formula & system & method & remark & Bader charge on Kr [e] & greatest distance moved by any atom of the glass [angstrom] & strain energy stored in the glass [eV] \\
\hline
HfAl2O5 with an amorphous structure & one Kr atom, static, min.-energy site, 1 cell, d(center–nearest atom) = 2.19 Å in pristine glass, min. contact d(Kr···O) = 2.75 Å & r²SCAN+rVV10 & a learned potential made the glass & 0.00 & 0.58 & 0.69 \\